First-principles data

Crystal & Symmetry & Case & Method & Remark & Principal ²⁷Al hyperfine coupling of smallest magnitude [MHz] & Intermediate-magnitude principal component of A(²⁷Al) [MHz] & Largest-magnitude principal value of the ²⁷Al hyperfine tensor [MHz] \\
\hline
θ-aluminum(III) oxide & - & (N$_{O}$ + Si$_{Al}$) complex, charge +1, spin 1/2, on the Al site with 4 O at a mean 1.77 Å and the O site with 3 Al at a mean 1.79 Å, about C1 symmetry, nucleus: Al with 3 O at 1.74 to 1.78 Å and 1 N at 1.86 Å, 1.86 Å from the atom with the most spin & HSE06 & the isotropic part lacks core polarization & -28.7 & -29.7 & -30.9 \\
wurtzite AlN & P63mc & Li on Al's site next to Y on Al's site, charge -1, spin 1/2, about Cs symmetry, nucleus: Al with 4 N at 1.87 to 1.90 Å, 3.09 Å from the atom with the most spin & HSE06 & the isotropic part lacks core polarization & 3.02 & 3.04 & 4.24 \\